Q: What does r2SCAN give for Sr2Re6S11 (#167)?
A: The electron band mass is 4.90 m0.

Q: What does r2SCAN+U give for Sr2Y4Cu2Fe2O13 (#15)?
A: The electron band mass is 2.20 m0.

Q: What does r2SCAN give for Sr2Pb2SmCu3O8 (#123)?
A: The electron band mass is 0.91 m0.

Q: What does r2SCAN+rVV10 give for C10H9NO3 (P-1)?
A: The electron band mass is 3.20 m0.